First-principles data

According to PBEsol ΔSCF on r²SCAN+rVV10 geometries, a C atom (in a molecule with no bond to the surface; bonded to 3 H and C) of intact adsorbed EtSH on amorphous SiO2 bearing 4.1 OH groups per square nanometer (coverage 0.69 per nm²) (remark: not checked against measurements; one small patch, and a learned potential made the glass; the surface is metastable, as it has a lower form) has a shift in carbon 1s binding energy from that of C bonded to 3 H and C in ethyl mercaptan vapor of -0.87 eV.
At the r²SCAN ΔSCF on r²SCAN+rVV10 geometries level, a C atom (in CH3Zn; bonded to 3 H and Zn) of reacted ZnMe2 (split into CH3Zn (on Ir) and CH3 (on Ir)) on p(2×2)-O/Ir(111) (0.25 ML, fcc hollow) (coverage 0.98 per nm²) (remark: not checked against measurements; other products may be lower) shows a core-level C 1s binding-energy shift (relative to C bonded to 3 H and Zn in gaseous ZnMe2, after adding the adsorbate-free surface's work function) of -1.22 eV, an initial-state part of the C 1s shift (relative to C bonded to 3 H and Zn in gaseous ZnMe2, after adding the adsorbate-free surface's work function) of 0.79 eV and a final-state (screening) part of the C 1s shift (relative to C bonded to 3 H and Zn in gaseous ZnMe2, after adding the adsorbate-free surface's work function) of -2.01 eV.
According to PBEsol ΔSCF on r²SCAN+rVV10 geometries, a C atom (in C2H4; bonded to 2 H and C, and to 3 Mo of the surface) of the adsorbed product of the step Et* → CH2=CH2* + H* (earlier: Et is adsorbed alone) on pristine Mo(110) (coverage 0.89 per nm²) (remark: not checked against measurements; the product may have lower forms) has a C 1s core-level shift relative to C bonded to 3 H and one C in gas-phase C2H6 after adding the work function of the adsorbate-free surface of -1.52 eV.
At the r²SCAN ΔSCF on r²SCAN+rVV10 geometries level, a C atom (bonded to H and 2 C; one of 5 alike) of intact adsorbed aniline on bare TiN(100) (coverage 0.86 per nm²) (remark: not checked against measurements) shows a C 1s CLS after adding the surface's pre-adsorption work function (ref. C in gas-phase aniline, bonded to H and 2 C, non-H neighbours at 1.39 and 1.40 Å) of -1.96 eV, an initial-state part of the C 1s shift (relative to C bonded to H and 2 C in gaseous aniline, 1.39 and 1.40 Å from its heavy neighbours, after adding the adsorbate-free surface's work function) of 0.88 eV and a final-state (screening) part of the C 1s shift (relative to C bonded to H and 2 C in gaseous aniline, 1.39 and 1.40 Å from its heavy neighbours, after adding the adsorbate-free surface's work function) of -2.84 eV.
At the r²SCAN ΔSCF on r²SCAN+rVV10 geometries level, a C atom (bonded to 2 H and 2 C; one of 2 alike) of intact adsorbed Ru(EtCp)2 on Ru(0001) surface with a 1/4 ML p(2×2) oxygen adlayer in hcp hollow sites (coverage 0.99 per nm²) (remark: not checked against measurements) shows a core-level C 1s binding-energy shift (relative to C bonded to 2 H and 2 C in gaseous Ru(EtCp)2, after adding the adsorbate-free surface's work function) of -0.32 eV, an initial-state part of the C 1s shift (relative to C bonded to 2 H and 2 C in gaseous Ru(EtCp)2, after adding the adsorbate-free surface's work function) of 1.14 eV and a final-state (screening) part of the C 1s shift (relative to C bonded to 2 H and 2 C in gaseous Ru(EtCp)2, after adding the adsorbate-free surface's work function) of -1.46 eV.
At the r²SCAN ΔSCF on r²SCAN+rVV10 geometries level, a C atom (bonded to H, C and S, and to Ni of the surface) of intact adsorbed thiophene on clean NiSi(010) (Pnma setting, b the shortest axis) (coverage 0.89 per nm²) (remark: not checked against measurements; the thin slab distorts; the surface is metastable, as it has a lower form) shows a core-level C 1s binding-energy shift (relative to C bonded to H, C and S in gaseous thiophene, after adding the adsorbate-free surface's work function) of -1.11 eV, an initial-state part of the C 1s shift (relative to C bonded to H, C and S in gaseous thiophene, after adding the adsorbate-free surface's work function) of 1.63 eV and a final-state (screening) part of the C 1s shift (relative to C bonded to H, C and S in gaseous thiophene, after adding the adsorbate-free surface's work function) of -2.74 eV.
At the PBEsol ΔSCF on r²SCAN+rVV10 geometries level, a C atom (in C2H4O2; bonded to 2 O and C, and to Si of the surface) of reacted acetic acid (inserted into a surface Si-Si bond) on NH2/H-terminated Si(100)-(2×1) (one of each per dimer, all NH2 on the same side of the dimer row) (coverage 0.85 per nm²) (remark: not checked against measurements; other products may be lower) shows a C 1s core-level shift with respect to C bound to 2 O and another C in gaseous AcOH of -3.80 eV.
At the r²SCAN ΔSCF on HSE06 geometries level, a C atom (bonded to 1 N at 1.57 Å and 3 Si at 1.93 to 1.96 Å; bonded to the added N; 1.3 Å into the 4H-SiC from the interface at the Si face (0001) of 4H-SiC) at a C dangling bond (backed by three C, a C on a Si site of the top layer) with N in place of the C (charge 0; 0.9 Å into the 4H-SiC from the interface at the Si face (0001) of 4H-SiC) in a stack of SiO2/4H-SiC stack with (0001) and (000-1) interfaces (model 4) (remark: atoms' shifts narrowly missed their lab check; one small model of the interface) shows a C 1s core-level shift relative to the same atom in the defect-free structure of 0.63 eV.
According to r²SCAN ΔSCF on r²SCAN+rVV10 geometries, a C atom (bonded to O and Co; C-O 1.14 Å, C-Co 1.80 Å; one of 2 alike) of intact adsorbed Co(CO)3(NO) on clean Si-Co-Si trilayer-terminated CoSi2(111) (coverage 0.91 per nm²) (remark: not checked against measurements; at best metastable, as a reacted form is lower) has a C 1s CLS with the bare substrate's work function added, vs. gaseous Co(CO)3(NO) (C site bonded to O and Co) of -2.30 eV, an initial-state part of the C 1s shift (relative to C bonded to O and Co in gaseous Co(CO)3(NO), after adding the adsorbate-free surface's work function) of 0.24 eV and a final-state (screening) part of the C 1s shift (relative to C bonded to O and Co in gaseous Co(CO)3(NO), after adding the adsorbate-free surface's work function) of -2.54 eV.
According to r²SCAN ΔSCF on r²SCAN+rVV10 geometries, a C atom (in C6H16NSi; bonded to 3 H and C; one of 4 alike) of reacted SiH3(NiPr2) (split into C6H16NSi (on O) and H (on Hf)) on clean (-111) face of HfO2 in the monoclinic phase (coverage 0.76 per nm²) (remark: not checked against measurements; other products may be lower) has a C 1s core-level shift with respect to C bound to 3 H and another C in gaseous SiH3(NiPr2) of -0.16 eV, an initial-state C 1s CLS vs. C with 3 H and one C as nearest neighbors in SiH3(NiPr2) vapor of 0.85 eV and a relaxation contribution to the C 1s chemical shift, referenced to carbon bonded to 3 H and one C in the free SiH3(NiPr2) molecule of -1.01 eV.
At the PBEsol ΔSCF on r²SCAN+rVV10 geometries level, a C atom (in C9H24HfN3; bonded to 3 H and C; 2.9 Å above the adsorbate-free surface's top heavy atom) of the adsorbed product of the step Hf(NEtMe)4 → Hf(NEtMe)3* + NEtMe* on bare α-Al2O3(0001) (coverage 0.73 per nm²) (remark: not checked against measurements; the product may have lower forms) shows a C 1s core-level shift (CLS) relative to the C atom with 3 H and one C as nearest neighbors in the free Hf(NEtMe)4 molecule of -1.13 eV.
At the PBEsol ΔSCF on r²SCAN geometries level, a S atom occupying a Si lattice site (S_Si) in 4H-SiC in P63mc (4H polytype, charge -2, on the Si site with 4 C at 1.88 to 1.89 Å, atom: C with 3 Si at 1.84 to 1.91 Å and 1 S at 1.86 Å, 1.9 Å from the defect) (remark: such values missed their lab check) shows a carbon 1s core-electron binding energy minus its value at the same site in the defect-free lattice of -0.43 eV and a C 1s BE shift referenced to the mean over C sites in the pristine host of -0.45 eV.
At the PBEsol ΔSCF on r²SCAN+rVV10 geometries level, a C atom (in C2F3O2; bonded to 3 F and C) of reacted CF3COOH (split into C2F3O2 (on Si) and H (on N)) on amorphous Si3N4 with NH2 and NH surface densities of 4.3 and 4.3 nm⁻², respectively (coverage 0.86 per nm²) (remark: not checked against measurements; one small patch, and a learned potential made the glass; the surface is metastable, as it has a lower form; other products may be lower; less sure, as electrons probably drifted into a level that the hole pulls down) shows a C 1s core-level shift with respect to C bound to 3 F and another C in gaseous CF3COOH of -1.98 eV.